Simulation summary

rev-vdW-DF2 gives the surface step CCHO* + O* → CCO* + OH* on the (10-15) face of ruthenium a TS C···H distance (bond cleavage) of 1.55 angstrom, a H-O bond length in the transition state (forming bond) of 1.17 angstrom, a magnitude of the imaginary frequency at the transition state in the rigid-slab approximation of 1396 1/cm, a net atomic Bader charges summed over the adsorbate in the transition state of -1.63 e and a ZPE(TS) − ZPE(reactant state) of -0.18 eV.

rev-vdW-DF2 gives the reaction Ir(EtCp)(cod)* → Ir(cyclo[CCH2CH2CHCHCH2CH2CH])(EtCp)* + H* on Ir(111) precovered with 0.6 (EtCp) per nm² (1.61 nm² cell, cod: 1,5-cyclooctadiene) a TS C···H distance (bond cleavage) of 1.68 angstrom, a magnitude of the imaginary frequency at the transition state in the rigid-slab approximation of 835 1/cm, a net atomic Bader charges summed over the adsorbate in the transition state of 0.11 e and a ZPE(TS) − ZPE(reactant state) of -0.16 eV.

rev-vdW-DF2 predicts that the surface step CCCHCHCCHO* + O* → CCCHCHCCO* + OH* on the (111) face of molybdenum has a TS C···H distance (bond cleavage) of 1.53 angstrom, a H-O bond length in the transition state (forming bond) of 1.34 angstrom, a magnitude of the imaginary frequency at the transition state in the rigid-slab approximation of 1582 1/cm, a net atomic Bader charges summed over the adsorbate in the transition state of -3.91 e and a ZPE(TS) − ZPE(reactant state) of -0.17 eV.

rev-vdW-DF2 gives the dissociation of adsorbed C2H4 into adsorbed CH2CH and H on CH3C-precovered Rh(111) (6.0 CH3C per nm²) (A = 1.01 nm²) a TS C···H distance (bond cleavage) of 1.60 angstrom, a magnitude of the imaginary frequency at the transition state in the rigid-slab approximation of 774 1/cm, a net atomic Bader charges summed over the adsorbate in the transition state of -0.26 e and a ZPE(TS) − ZPE(reactant state) of -0.16 eV.

rev-vdW-DF2 gives dissociation of adsorbed CH3OH into adsorbed CH2OH and an adsorbed H atom on Ni-terminated δ-Ni2Si(100) (axes b < a < c) a TS C···H distance (bond cleavage) of 1.61 angstrom, a magnitude of the imaginary frequency at the transition state in the rigid-slab approximation of 942 1/cm, a net atomic Bader charges summed over the adsorbate in the transition state of -0.14 e and a ZPE(TS) − ZPE(reactant state) of -0.16 eV.